First-principles data

compound & functional & remark & reaction energy for dissociation at 0 K [eV] \\
\hline
gas-phase dissociation PH(iPr)⁺ (rearranged) → PH⁺ + iPr & ωB97M-V//ωB97X-D3(BJ) & not checked against measurements & 5.00 \\